{"compound": "InGaZnO4 (amorphous)", "system": "Ga atom (neighbours O at 1.83, 1.85, 1.85 and 1.94 Å; nearest metal Zn at 2.86 Å; 4.21 Å from the defect) at an O vacancy holding two H (charge +1; as H2; the missing O was bonded to 2 In and 1 Ga; nearest metals In at 2.1 Å, Ga at 2.3 Å, In at 3.0 Å, Ga at 3.7 Å and Ga at 3.8 Å)", "method": "r2SCAN", "remark": "not checked against measurements; a learned potential made the glass; it may ionize in a larger cell; this method's Ga and In couplings were 30 to 70% too small in two measured radicals; the isotropic part lacks core polarization; this form is never the stable one in HSE06", "isotropic ⁶⁹Ga hyperfine coupling [MHz]": 131, "principal ⁶⁹Ga hyperfine value (smallest in size) [MHz]": 129, "principal ⁶⁹Ga hyperfine value (middle in size) [MHz]": 129, "principal ⁶⁹Ga hyperfine value (largest in size) [MHz]": 134}